Calculated properties

| Crystal | System | Method | Remark | Core-level Mo 3d5/2 binding-energy shift (relative to Mo bonded to 2 O and 2 Cl in gaseous MoO2Cl2) [eV] |
|---|---|---|---|---|
| wurtzite ZnO(10-10) face after fluorination to 11.9 F atoms per nm² | Mo atom (bonded to 2 O and 2 Cl, and to O and F of the surface) of intact adsorbed MoO2Cl2, coverage 0.75 per nm² | PBEsol ΔSCF on r²SCAN+rVV10 geometries | not checked against measurements; the surface is metastable, as it has a lower form; partly dissociated, with a bond stretched by over 18%; at best metastable, as a reacted form is lower; a bond of the surface opens; less sure, as electrons probably drifted into a level that the hole pulls down; functionals disagree widely; less sure for a transition metal in a compound | -0.65 |